1. tetragonal SnCd₂Se₃ (I4/mmm), +2.4% biaxial strain in the (100) plane, other dimensions held: DFT (PBE) mean nearest-neighbor separation 2.909 Å, shortest center-to-vertex distance in the Se coordination polyhedron 2.879 Å, maximum distance from Se to its first-shell neighbors 3.031 Å
2. Ag2InSn (P4/mmm), +3% biaxial strain in the (001) plane, other dimensions held: DFT (PBEsol) mean nearest-neighbor separation 3.096 Å, shortest center-to-vertex distance in the Ag coordination polyhedron 3.096 Å, maximum distance from Ag to its first-shell neighbors 3.192 Å